Computed values

Task: estimate the rev-vdW-DF2 result for Ru (R-3m, no. 166).
Answer: density of states N(E) averaged over approximately EF ± 0.2 eV 0.892 states/eV per atom and average Fermi velocity 5.403 10⁵ m/s